| crystal | symmetry | case | method | result |
|---|---|---|---|---|
| Sc2Ni2SnS | #160 | - | DFT (PBEsol) | crystallographic density D_x 5.890 g cm⁻³; nearest-neighbor distance averaged over all atoms 2.441 Å; lattice constant a 4.161 Å; cell length c 20.20 Å; average nearest-neighbor distance at the 4-coordinate S site 2.507 Å |
| Li2AgTl | #225 | - | DFT (PBE) | crystallographic density D_x 7.493 g cm⁻³; nearest-neighbor distance averaged over all atoms 2.863 Å; lattice constant a 6.612 Å; average nearest-neighbor distance at the 8-coordinate Tl site 2.863 Å |
| Y2Mn2O7 | #227 | biaxial ε_∥ = +2%, (110) plane | DFT (PBEsol) | crystallographic density D_x 5.407 g cm⁻³; nearest-neighbor distance averaged over all atoms 1.976 Å; smallest first-neighbour distance of manganese 1.892 Å; largest Mn–ligand distance in the first coordination shell 1.940 Å; strain perpendicular to the (110) plane -1.382 % |
| LaAlTa2S8 | Cm | - | DFT (PBE) | crystallographic density D_x 4.494 g cm⁻³; nearest-neighbor distance averaged over all atoms 2.342 Å; lattice constant a 18.32 Å; b 4.783 Å; cell length c 6.670 Å; β (conventional cell) 97.48 ° |
| Ga5InAs6 | #156 | - | DFT (r2SCAN) | crystallographic density D_x 5.333 g cm⁻³; nearest-neighbor distance averaged over all atoms 2.463 Å; lattice constant a 4.059 Å; cell length c 19.92 Å; average nearest-neighbor distance at the 4-coordinate In site 2.580 Å |
| ordered In0.5Ga0.5P0.5Sb0.5 | #160 | - | DFT (PBEsol) | crystallographic density D_x 5.208 g cm⁻³; nearest-neighbor distance averaged over all atoms 2.476 Å; lattice constant a 4.238 Å; cell length c 20.74 Å; average nearest-neighbor distance at the 4-coordinate P site 2.523 Å |
| KLiTa2O6 | R3 | - | DFT (PBEsol) | crystallographic density D_x 6.795 g cm⁻³; nearest-neighbor distance averaged over all atoms 2.018 Å; lattice constant a 5.542 Å; cell length c 13.89 Å; first-shell ⟨d⟩ at the Ta site 1.967 Å |
| GaB3N3P | #25 | - | PBE+D3(BJ) | crystallographic density D_x 3.129 g cm⁻³; nearest-neighbor distance averaged over all atoms 1.550 Å; lattice constant a 2.805 Å; b 6.551 Å; cell length c 5.059 Å; average nearest-neighbor distance at the 3-coordinate Ga site 1.814 Å |
| NiHgF3 | #221 | - | DFT (PBEsol) | crystallographic density D_x 8.200 g cm⁻³; nearest-neighbor distance averaged over all atoms 2.166 Å; lattice constant a 4.001 Å; average nearest-neighbor distance at the 6-coordinate Ni site 2.000 Å |
| RbAgI2 | P-3m1 | - | DFT (PBEsol) | crystallographic density D_x 5.237 g cm⁻³; nearest-neighbor distance averaged over all atoms 3.176 Å; lattice constant a 4.523 Å; cell length c 8.003 Å; average nearest-neighbor distance at the 3-coordinate I site 3.044 Å |
| Pb2HfSnO6 | P4/mmm | - | DFT (PBEsol) | crystallographic density D_x 9.792 g cm⁻³; nearest-neighbor distance averaged over all atoms 2.207 Å; lattice constant a 4.103 Å; cell length c 8.133 Å; average nearest-neighbor distance at the 6-coordinate Hf site 2.049 Å |
| K2TaVO6 | #99 | - | DFT (PBE) | crystallographic density D_x 4.516 g cm⁻³; nearest-neighbor distance averaged over all atoms 2.029 Å; lattice constant a 3.739 Å; cell length c 10.68 Å; average nearest-neighbor distance at the 6-coordinate V site 2.156 Å |